HSE06 on r2SCAN geometries gives an O atom (bonded to 3 In and 1 Zn; 2.64 Å from the defect) at an O vacancy holding one H (charge +1; as H on metal; the missing O was bonded to 3 In and 1 Zn; nearest metals In at 2.1 Å, In at 2.2 Å, Zn at 2.2 Å, In at 2.4 Å and Ga at 2.9 Å) in amorphous InGaZnO_x (In/Ga/Zn molar ratio 3/1/1) (remark: such values missed their lab check; a learned potential made the glass) a ¹⁷O C_Q of 2.49 MHz. HSE06 on r2SCAN geometries gives an H atom (neighbours Ga at 1.58 Å (which has 3 O), In at 2.36 Å (5 O); nearest O at 2.75 and 2.77 Å) at an O vacancy holding one H (charge -1; as H on metal; the missing O was bonded to 2 In and 1 Ga; nearest metals Ga at 1.6 Å, In at 2.4 Å, In at 2.5 Å, Ga at 3.2 Å and Ga at 3.4 Å) in amorphous oxide of In and Ga in the atomic ratio 1:2 (remark: such values missed their lab check, which had only other elements; a learned potential made the glass; metals trap two of the electrons, and in HSE06 such forms are almost never as stable as charge +1; includes a lasting rearrangement of the glass) a ²H quadrupolar coupling constant (C_Q) of 0.079 MHz and a ηQ of 0.12. r2SCAN+rVV10 gives the reaction 1/2 O2(g) → O(surface) on initially clean Nb(110) after adsorption of 9.8 O atoms per nm² (0.92 nm² cell) (remark: this method missed its lab check) a mean ΔE_rxn from zero up to this coverage of -4.98 eV and a ΔEr averaged over the coverage interval starting at 6.5 nm⁻² and ending at this coverage of -4.58 eV. ωB97M-V/C-PCM//B3LYP-D4 gives the aqueous cleavage of the Si-N bond of Si(NH2)2F-N(SiH3)2 (a cluster model of silicon nitride) by water (helped by NH3) (3 further explicit waters, etchant at 1 mol/L, associative path) (remark: this method missed its lab check; the change with temperature is unreliable; probably overstates the barrier, as another protonated group would leave first; ωB97M-V's Si-N barriers are far below those from measured etch rates) a log10 k (Eyring, per bond, k in s⁻¹, 80 °C, 1 M etchant) of 1.1. transition-state theory on rev-vdW-DF2//r2SCAN+rVV10 gives the reaction GaMe3 → GaMe2* + Me* (dissociative adsorption) on bare siloxane-terminated α-quartz SiO2(0001) (1.44 nm² cell) (remark: r2SCAN+rVV10 missed its lab check on barriers; may be largely strain) a log10 of the gas-surface reaction rate per available site (s⁻¹) at a reactant partial pressure of 1 Torr and 100 °C of -35.4, a log10 of the gas-surface reaction rate per available site (s⁻¹) at a reactant partial pressure of 1 Torr and 200 °C of -28.3, a log10 of the gas-surface reaction rate per available site (s⁻¹) at a reactant partial pressure of 1 Torr and 300 °C of -23.6, a log10 of the gas-surface reaction rate per available site (s⁻¹) at a reactant partial pressure of 1 Torr and 400 °C of -20.3, a common logarithm of the rate coefficient in s⁻¹ for reaction from the adsorbed state at T = 100 °C of -27.9 and a common logarithm of the rate coefficient in s⁻¹ for reaction from the adsorbed state at T = 200 °C of -19.7. HSEsol gives F on O's site next to Zn on Sn's site in rutile SnO2 [P42/mnm] (in its lowest form at each charge) (remark: not checked against measurements) an acceptor ionization energy (0/-) of 0.88 eV, a rate of change with pressure of ET − EV for the (0/-1) level of -3 meV/GPa and a pressure dependence of the (0/-1) level depth below EC, d(EC − ET)/dP of 56 meV/GPa. HSE06 on r2SCAN geometries gives an O atom (bonded to 1 Ga and 2 Zn; 2.77 Å from the defect) at an O vacancy holding two H (charge 0; as two H on metals; the missing O was bonded to 2 Ga and 2 Zn; nearest metals Zn at 1.9 Å, Ga at 2.0 Å, Ga at 2.1 Å, Zn at 2.4 Å and Zn at 3.4 Å) in amorphous In-Ga-Zn oxide (In:Ga:Zn = 1:3:2) (remark: such values missed their lab check; a learned potential made the glass) a ¹⁷O C_Q of 4.27 MHz. harmonic transition-state theory on r2SCAN+rVV10//rev-vdW-DF2 predicts that cyclo[CH2CHCHCHCHCH]* decomposition to C6H6* and adsorbed atomic hydrogen on the (111) surface of platinum (remark: the same calculation in rev-vdW-DF2 missed its lab check on barriers) has a log10(k1/s⁻¹), forward step, T = 200 °C of 7.7, a log10(k1/s⁻¹), forward step, T = 300 °C of 8.8, a log10(k1/s⁻¹), forward step, T = 400 °C of 9.5 and a log₁₀(k_−1/s⁻¹), reverse step, per site with θ = 1 for each reacting adsorbate, T = 300 °C of 2.8. r2SCAN+rVV10 predicts that a bilayer of GaSe-type GaInS2 (S-In-Ga-S from the bottom) on PtSe2 with its upper layer shifted 5/6 of the cell's long diagonal from AbC CbbC stacking (sites lettered from the bottom, anions in capitals, strained to a common lattice, AbC AccA is at 1/3) (remark: not checked against measurements) has an energy relative to AbC AccA stacking of 49.73 meV per unit cell, a spacing of the atomic planes bounding the van der Waals gap of 3.491 Å and a potential step ΔV (upper minus lower vacuum) of 429.9 mV. ωB97M-V//ωB97X-D3(BJ) gives the gas-phase reaction SiH2(CH3)(N(CH3)2) + AlH3 → SiH3N(CH3)2 + AlH2(CH3) (remark: not checked against measurements) a ΔHr(T = 298 K) of 2.8 kJ/mol, a Gibbs free energy of reaction at 100 °C and 1 bar of -8.3 kJ/mol, a Gibbs free energy of reaction at 200 °C and 1 bar of -11.3 kJ/mol, a Gibbs free energy of reaction at 300 °C and 1 bar of -14.3 kJ/mol and a Gibbs free energy of reaction at 400 °C and 1 bar of -17.3 kJ/mol. r2SCAN on HSE06 geometries gives the Si-Si pair (Si(Hf)–Si(Hf)) in ordered Hf0.5Zr0.5O2 [Pc, no. 7] (polar orthorhombic phase, Hf and Zr in alternate (001) planes, charge -1, spin 1/2, about C1 symmetry, nucleus: Hf with 7 O at 2.10 to 2.24 Å, 3.68 Å from the atom with the most spin) (remark: this charge is never the stable one) a ∫(ρ↑ − ρ↓) dV over the atom's Voronoi cell of 0.010 electrons. RPBE on r2SCAN+rVV10 geometries predicts that Re/1H-WS2 free-standing monolayer with a four-S vacancy cluster made of two adjacent empty columns (one Re atom) (remark: not checked against measurements; leaving the opening costs more; at its deepest site the atom has taken the place of one W, which it pushed off) has an Eb for penetration through the sheet, from the most stable site of 1.88 eV. r2SCAN+rVV10 gives the etch step (*NH)2(*O)Si(OH) + H2O(g) + H2O(g) → (*NH)2Si(OH)2 + *OH + H2O(g) (H2O breaking the Si-O back bond, with a second H2O as the proton's relay) on amorphous Si2N2O with 1.7 NH2, 3.4 OH and 3.4 NH per nm² (at the Si that starts bonded to O at 1.62, O at 1.66, N at 1.70 and N at 1.73 Å, whose 1.66 Å bond breaks, 1.18 nm² cell) (remark: its edge-sharing tetrahedra may be unusually reactive; one patch of a glass that a learned potential made; one site of one small amorphous model; the surface is metastable, as it has a lower form) a top of the slab's occupied states relative to vacuum at the end of the step, with any evolved gas removed of -5.93 eV, a slab LUMO energy vs. vacuum after reaction, with any gas-phase product removed of -1.54 eV and a dipole moment change Δμz per cell (z pointing out of the surface, after minus before the step, any volatile product removed) of -0.21 e Å. HSE06 on r2SCAN geometries predicts that an In atom (bonded to 5 O at 2.11 to 2.23 Å) in amorphous InGaZnO_x (In/Ga/Zn molar ratio 10/1/1) (defect-free, quenched sample 7) (remark: such values missed their lab check, which had only other elements; a learned potential made the glass) has a ¹¹⁵In C_Q of 340 MHz. B3LYP-D4/C-PCM gives the third reaction intermediate for H3PO4-induced rupture of the Si-N bond in a Si(NH2)2(OH)-NHSiH3 cluster representing silicon nitride, in aqueous solution (6 further explicit waters, etchant at 1 mol/L, associative path; at this point: adduct) an internuclear distance of the scissile Si–N bond to the leaving group of 1.780 Å. r2SCAN-D4/SMD//B3LYP-D4 gives the reaction of Si(NH2)2(NHSiH3)2 with H2O2 in water to give SiH3(NH2) and Si(NH2)2(OOH)(NHSiH3) (undissociated molecules at 1 mol/L in pure water, no explicit solvent) (remark: checked against only a few measurements) a ΔG at 25 °C of -29.5 kJ/mol. DFT-HSE06 predicts that the vacancy-N pair (V(O)–N(O)) in beta-gallium(III) oxide [C2/m, no. 12] (on the O site with 3 Ga neighbours at a mean 1.91 Å and the O site with 4 Ga neighbours at a mean 2.01 Å, net spin 0 μB at charge +1 and 1 μB at charge 0, in a metastable form at charge +1) (remark: one charge is never the lowest (negative U)) has a (+/0) CTL above the VBM of 3.50 eV and a donor ionization energy (+/0) of 0.71 eV. PBEsol (partly with r2SCAN force constants) + T-matrix and Boltzmann transport gives interstitial Ti (Ti(i)) in cubic boron arsenide (charge +1, 3 unpaired electrons, no free-carrier scattering, 1e20 defects/cm³) (remark: the same calculation in r2SCAN missed its lab check on dopants that give free carriers; leaves out scattering by the defect's spin or reorientation) a mode-averaged phonon-defect scattering rate at 1.5 THz with only the interatomic force constants (IFCs) perturbed of 0.23 ns⁻¹, a mode-averaged phonon-defect scattering rate at 2 THz with only the interatomic force constants (IFCs) perturbed of 0.81 ns⁻¹, a mode-averaged phonon-defect scattering rate at 3 THz with only the interatomic force constants (IFCs) perturbed of 5.8 ns⁻¹, a mode-averaged phonon-defect scattering rate at 4 THz with only the interatomic force constants (IFCs) perturbed of 56 ns⁻¹, a mode-averaged phonon-defect scattering rate at 6 THz with only the interatomic force constants (IFCs) perturbed of 130 ns⁻¹ and a mode-averaged phonon-defect scattering rate at 8 THz with only the interatomic force constants (IFCs) perturbed of 80 ns⁻¹. harmonic transition-state theory on RPBE//rev-vdW-DF2 gives the reaction (CH3)2NNH2* → CH3N(CH2)NH2* + H* on Mo(110) precovered with 1.7 C6H6 per nm² (1.75 nm² cell) (remark: may be too fast, as any rise to the separated fragments isn't counted) a log10(k1/s⁻¹), forward step, T = 200 °C of 8.4, a log10(k1/s⁻¹), forward step, T = 300 °C of 9.2 and a log10(k1/s⁻¹), forward step, T = 400 °C of 9.7. RPBE predicts that carbon substituted on an Si site at the coincidence interface of tetragonal MoSi2(110) with TiN(001) (one solute atom per 1.06 nm², matched at 6:12 surface cells, rotated by 1.7°, TiN strained by 2.7% and -3.8%) (remark: the same calculation in r2SCAN missed its lab check; an idealized interface, with no sites tried inside the TiN) has a Δ(2γ_int) per solute atom in the Rice-Wang model, solute on the TiN fracture surface (negative = embrittling) of 1.77 eV. r2SCAN+rVV10 gives the etch step (*Ge)(*GeF)(*Si)SiF + H(g) → (*Ge)(*GeF)SiHF + *Si• (H• breaking the Si-Si back bond) on dimerized Si0.5Ge0.5(100)-(2×1) with all dimer atoms singly capped by fluorine (at a site with one Si that starts bonded to F at 1.59, Si at 2.35, Ge at 2.39 and Ge at 2.47 Å, whose 2.35 Å bond breaks, 1.22 nm² cell) (remark: one random arrangement of the alloy) a ZPE correction to ΔE_rxn (product relative to separated reactants) of 0.20 eV. LAK on r2SCAN geometries predicts that GaP (F-43m) with 6.25% of the Ga atoms replaced by Mg (1.5×10²¹ cm⁻³) (periodic array of neutral dopants, at the undoped r2SCAN lattice, no spin-orbit coupling) (remark: not checked against measurements) has an energy of the L valley above the CBM (undoped) of 0.234 eV, a change in L-valley energy upon doping, measured from the conduction band edge of -0.036 eV, a Γ-valley offset from the conduction band edge in the undoped material of 0.657 eV and a Γ-valley energy relative to the conduction band edge (doped minus undoped) of 0.014 eV. harmonic transition-state theory on RPBE//rev-vdW-DF2 predicts that the reaction SiCl4* → SiCl3* + Cl* on Si-terminated NiSi2(111) precovered with 15.6 Ni per nm² (1.15 nm² cell) (remark: DFT didn't follow the whole path; the reactant is unbound in this method, so this means little) has a log10(k1/s⁻¹), forward step, T = 200 °C of 10.4, a log10(k1/s⁻¹), forward step, T = 300 °C of 10.9 and a log10(k1/s⁻¹), forward step, T = 400 °C of 11.2. DFT-HSE06 predicts that Au on Ge's site in diamond-cubic Ge [Fd-3m] (at the measured lattice, charge -2, spin 1/2, about Cs symmetry, nucleus: Au with 4 Ge at 2.42 to 2.45 Å, part of the defect, 2.45 Å from the atom with the most spin) (remark: transition-metal guests' couplings missed their lab check; sensitive to the k-mesh; rough, as it's sensitive to the k-mesh; the orbital term is left out, and may be large) has a ¹⁹⁷Au isotropic hyperfine coupling constant of -23.9 MHz and a b(¹⁹⁷Au) (A∥ = A_iso + 2b) of 14.9 MHz.